RPBE//rev-vdW-DF2 gives CH3CH(CH3)NHCCH on the mixed cobalt/silicon-terminated CoSi (100) surface (remark: the same calculation in rev-vdW-DF2 missed its lab check) an adsorption energy (negative if bound) of -1.89 eV and a formation energy (against CH4(g), NH3(g) and H2(g)) of 5.82 eV.

RPBE-D3//r²SCAN+rVV10 gives TiCl4 adsorbed on a clean amorphous Al2O3 surface (molecularly adsorbed at 0.90 per nm²) (remark: not checked against measurements; one small patch, and a learned potential made the glass; at best metastable, as a reacted form is lower in r2SCAN+rVV10) an adsorption energy (negative if bound) of -1.96 eV.

ωB97M-V//r²SCAN+rVV10 gives SiMe3Cl adsorbed on Si(100)-(2×1), with one NH2 and one H on each dimer, and every NH2 on the same side of the row (molecularly adsorbed at 0.85 per nm²) (remark: not checked against measurements) an adsorption energy (negative if bound) of -0.48 eV.

HSE06-D3//r²SCAN+rVV10 gives chlorine atom adsorbed on the clean (110) facet of InAs (coverage of 0.64 nm⁻²) (remark: the same calculation in r2SCAN+rVV10 missed its lab check; the program warned about an electronic state; a self-trapped state could be lower; the gap nearly closes, so it's sensitive to the cell and method) an adsorption energy (negative if bound) of -2.25 eV and an adsorption energy (against half a free Cl2 molecule) of -0.93 eV.

r²SCAN+rVV10 predicts that Ru(EtCp)2 adsorbed on fluorinated β-Ga2O3(010), with 2.9 terminal F and 8.7 bridging F per nm² (coverage 0.73 per nm², intact) (remark: not checked against measurements; the surface is metastable, as it has a lower form; a bond of the surface opens) has an adsorption energy (negative if bound) of -1.90 eV.

r²SCAN+rVV10//rev-vdW-DF2 gives H2O adsorbed on Mo(110) precovered with 2.7 CH2CHCH2 per nm² (1.12 nm² cell) (remark: the same calculation in rev-vdW-DF2 missed its lab check on clean surfaces) an adsorption energy (negative if bound) of -0.63 eV and a change in adsorption energy from the clean surface (positive if weaker) of 0.16 eV.

vdW-DF2 gives SiH(NMe2)3 adsorbed on bare NiSi(010), in the setting Pnma, whose b is the shortest axis (coverage 0.89 per nm², intact) (remark: not checked against measurements; the thin slab distorts; the surface is metastable, as it has a lower form; at best metastable, as a reacted form is lower in r2SCAN+rVV10) an adsorption energy (negative if bound) of -0.71 eV.

ωB97M-V//r²SCAN+rVV10 predicts that RuO4 adsorbed on hydroxylated monoclinic HfO2(-111), with 2.3 terminal OH and 2.3 bridging OH per nm² (coverage 0.76 per nm², intact) (remark: not checked against measurements) has an adsorption energy (negative if bound) of -1.13 eV.

ωB97M-V//r²SCAN+rVV10 gives RuCp2 adsorbed on α-quartz SiO2(0001) with 9.7 geminal silanols per nm² (molecularly adsorbed at 0.70 per nm²) (remark: the same calculation in r2SCAN+rVV10 missed its lab check) an adsorption energy (negative if bound) of -0.61 eV.

HSE06-D3//r²SCAN+rVV10 predicts that atomic Cl adsorbed on a free monolayer of MoS2, with one top S in 16 missing (coverage of 0.72 nm⁻²) (remark: not checked against measurements) has an adsorption energy (negative if bound) of -3.56 eV and an adsorption energy (against half a free Cl2 molecule) of -2.25 eV.

rev-vdW-DF2 gives tBuOH adsorbed on bare Rh(111) (molecularly adsorbed at 1.01 per nm²) (remark: the same calculation in r2SCAN+rVV10 missed its lab check) an adsorption energy (negative if bound) of -0.83 eV.

rev-vdW-DF2 predicts that the H2 adsorbate on the Si termination of TiSi(210) (axis convention b < c < a) (remark: this method missed its lab check) has an adsorption energy (negative if bound) of -0.38 eV.

RPBE-D3//r²SCAN+rVV10 gives acetic acid adsorbed on bare anatase TiO2(101) (molecularly adsorbed at 0.86 per nm²) an adsorption energy (negative if bound) of -0.98 eV.

r²SCAN+rVV10 predicts that Sn(NMe2)4 adsorbed on bare Co(0001) (molecularly adsorbed at 0.68 per nm²) (remark: this method missed its lab check; at best metastable, as a reacted form is lower in r2SCAN+rVV10) has an adsorption energy (negative if bound) of -2.48 eV.

RPBE-D3//r²SCAN+rVV10 predicts that CO adsorbate on a bare β-Si3N4(0001) slab (molecularly adsorbed at 0.67 per nm²) (remark: not checked against measurements; the surface is metastable, as it has a lower form) has an adsorption energy (negative if bound) of -1.56 eV.

ωB97M-V//r²SCAN+rVV10 gives GaMe3 adsorbed on Ge(100)-(2×1), with one H on each dimer atom (molecularly adsorbed at 0.78 per nm²) (remark: not checked against measurements; at best metastable, as a reacted form is lower in r2SCAN+rVV10) an adsorption energy (negative if bound) of -0.56 eV.